Calculated properties

Crystal & Space group & System & Functional & Remark & Result \\
\hline
tetragonal ordered Sc$_{0.5}$In$_{0.5}$N & P4/mmm, tetragonal & - & PBE & doubtful & hole mass (harmonic mean over directions) 0.534 m_e \\
rhombohedral ordered ScIn$_{0.5}$Ga$_{0.5}$O$_3$ & R3, rhombohedral & - & PBEsol & doubtful & hole mass (harmonic mean over directions) 1.473 m_e \\
trigonal Sc$_3$In$_2$GaN$_6$ & P3m1, trigonal & - & PBEsol & - & hole mass (harmonic mean over directions) 0.447 m_e \\
tetragonal ordered Ba$_{0.5}$Sr$_{0.5}$TiO$_3$ & P4/mmm, tetragonal & +1% uniaxial strain along [001], other dimensions held & r2SCAN+D3(BJ) & doubtful & hole mass (harmonic mean over directions) 1.217 m_e \\
monoclinic AsTaBr$_8$ & P2/m, monoclinic & - & PBE+D3(BJ) & doubtful & hole mass (harmonic mean over directions) 0.964 m_e \\
trigonal SnGe$_2$SeTe$_2$ & P3m1, trigonal & - & LDA & doubtful: the gap is so narrow that the bands may be inverted & hole mass (harmonic mean over directions) 0.096 m_e \\
trigonal CdZn$_2$Se$_3$ & P3m1, trigonal & +1.5% uniaxial strain along [11-20], other dimensions held & PBE & - & hole mass (harmonic mean over directions) 0.240 m_e; energy relative to the unstrained cell 1.373 meV/atom; uniaxial stress, positive in tension 1.135 GPa \\
ordered ZrS$_{1.5}$Se$_{0.5}$ & - & 2D sheet, -0.8% biaxial strain in its plane & LDA (VWN) & doubtful & hole mass (harmonic mean over directions) 1.318 m_e \\
Ga3AlAs4 & I-42m & +3% uniaxial strain along [100] & PBEsol+D3 & - & hole mass (harmonic mean over directions) 0.108 m_e; energy relative to the unstrained cell 4.893 meV/atom; uniaxial stress, positive in tension 2.349 GPa \\
tetragonal ordered Li$_3$OCl$_{0.5}$I$_{0.5}$ & P4/mmm, tetragonal & - & PBE & - & hole mass (harmonic mean over directions) 1.103 m_e \\
tetragonal GaScAl$_2$O$_6$ & I-42m, tetragonal & - & PBEsol & - & hole mass (harmonic mean over directions) 1.330 m_e \\
orthorhombic ordered In$_{0.5}$Al$_{0.5}$N & Pna2$_1$, orthorhombic & - & r2SCAN & - & hole mass (harmonic mean over directions) 0.555 m_e \\